Calculated properties

1. the reaction HCHO* → HCO* + H* on Ru(0001) precovered with 1.9 (MeCp) per nm², 1.59 nm² cell: harmonic transition-state theory on rev-vdW-DF2 (remark: this method missed its lab check on clean surfaces' barriers; any barrier to entering the layer is left out) base-10 logarithm of the reaction probability per incident gas molecule at 300 °C, if not blocked by the layer 0.0
2. the reaction MoOCl3* → MoOCl2* + Cl* on Mo(110) precovered with 3.6 C2H5 per nm², 1.12 nm² cell: harmonic transition-state theory on rev-vdW-DF2 (remark: this method missed its lab check on clean surfaces' barriers; the layer rearranges into a higher form than its reference, and a lower one may exist; may be too fast, as any rise to the separated fragments isn't counted; further bonds break past the saddle) base-10 logarithm of the reaction probability per incident gas molecule at 300 °C, if not blocked by the layer 0.0